Calculated properties

(111)-cut slab of r-phase (R3) HfO₂ with 8 cationic layers and vacuum on both sides, indexed to lattice parameters 5.1, 5.1 and 5.1 Å, clean slab, sides designated by its bulk-truncated polarization by r2SCAN+rVV10 (remark: not checked against measurements; the film left that phase as it relaxed, and what it became depends on the search) -> avg. bond length (cation layer no. 1 from the +P surface) 2.107 Å, avg. bond length (cation layer no. 2 from the +P surface) 2.115 Å, avg. bond length (cation layer no. 3 from the +P surface) 2.117 Å, avg. bond length (cation layer no. 4 from the +P surface) 2.116 Å, avg. bond length (cation layer no. 5 from the +P surface) 2.116 Å, avg. bond length (cation layer no. 6 from the +P surface) 2.115 Å
freestanding ZrO₂ membrane with (010) faces and 7 cation layers, derived from the monoclinic P21/c polymorph, no adsorbates by r2SCAN+rVV10 (remark: not checked against measurements) -> avg. bond length (cation layer no. 1 from the surface, top/bottom avg.) 2.092 Å, avg. bond length (cation layer no. 2 from the surface, top/bottom avg.) 2.145 Å, avg. bond length (cation layer no. 3 from the surface, top/bottom avg.) 2.140 Å, avg. bond length (cation layer no. 4 from the surface, top/bottom avg.) 2.143 Å
freestanding Hf₀.₅Zr₀.₅O₂ membrane with (-111) faces and 6 cation layers, derived from the monoclinic P21/c polymorph, Hf/Zr alternating plane by plane, 2×1 in-plane cell, unpassivated by r2SCAN+rVV10 (remark: not checked against measurements) -> avg. bond length (cation layer no. 1 from the surface, top/bottom avg.) 2.115 Å, avg. bond length (cation layer no. 2 from the surface, top/bottom avg.) 2.133 Å, avg. bond length (cation layer no. 3 from the surface, top/bottom avg.) 2.133 Å
free-standing rutile (P42/mnm) TiO₂(100) slab with 6 cation layers, biaxially strained by +2%, no adsorbates by r2SCAN+rVV10 (remark: not checked against measurements) -> avg. bond length (cation layer no. 1 from the surface, top/bottom avg.) 1.884 Å, avg. bond length (cation layer no. 2 from the surface, top/bottom avg.) 1.944 Å, avg. bond length (cation layer no. 3 from the surface, top/bottom avg.) 1.957 Å